According to RPBE//r2SCAN+rVV10, the etch step (*O)Si(CH3)3 + HF(g) + NH3(g) → (*O)SiF(CH3)2 + CH4(g) + NH3(g) (HF replacing CH3, with NH3 as the proton's relay) on SiO2(101) (α-cristobalite) with a trimethylsilyl (TMS) coverage of 2.4 nm⁻², bound through O, and an OH coverage of 2.4 nm⁻² (lateral cell area of 1.63 nm²) (remark: not checked against measurements; a proton is already shared or passed in the adsorbed state) has an E_coads of both molecules before reaction (negative if bound) of -0.52 eV.